Computed values

[r²SCAN+rVV10 shifted to the HSE06 gap] Rb3Pm2ScTe6 (C2/m): RI (λ = 589 nm, ⊥ ab plane) = 2.65, refractive index for 589 nm light polarised parallel to the b-axis = 3.04, refractive index for 589 nm light polarised parallel to the a-axis = 3.05
[r²SCAN+U shifted to the HSE06 gap] CaTiSnP3O12 (R3c): refractive index for 589 nm light polarised normal to the c axis = 1.67, refractive index along the c axis at 589 nm = 1.71
[r²SCAN shifted to the HSE06 gap] CaS2O7 (P-1): 589 nm refractive index along an indicatrix axis inclined at 41° to b = 1.49, refractive index (589 nm, 34° from c) = 1.50, refractive index at 589 nm in a direction 29° from the a axis = 1.51
[r²SCAN+rVV10 shifted to the HSE06 gap] CeSe4Cl6 (P-1): refractive index (589 nm, 34° from c) = 2.14, refractive index at 589 nm in a direction 47° from the a axis = 3.13, 589 nm refractive index along an indicatrix axis inclined at 29° to b = 3.24